{"formula": "B3 Li1 Ta1", "sg": "R-3m", "xc": "r2SCAN meta-GGA", "B_0 [GPa]": 89}